Simulation summary

When Rh on Si's site in beta-Si3N4 in P63/m (net spin 2 μB at charge -1 and 3 μB at charge -2) is calculated with HISS (remark: such barriers missed their lab check, and real ones can be far lower), the classical capture barrier from the configuration-coordinate curves (electron capture at charge -1) is 1.20 eV, the Marcus capture barrier (electron capture at charge -1) is 1.34 eV and the Marcus capture barrier (hole capture at charge -2) is 1.97 eV.